La3Pd2Al9 (Immm)
functional: r2SCAN meta-GGA
formation energy: -0.63 eV/atom

Ti3C2 (R-3m)
functional: r2SCAN meta-GGA
formation energy: -0.85 eV/atom

YZr4N5 (I4/m)
functional: r2SCAN meta-GGA
formation energy: -1.93 eV/atom

Y3Ni4Zn2 (Amm2)
functional: r2SCAN+rVV10
formation energy: -0.36 eV/atom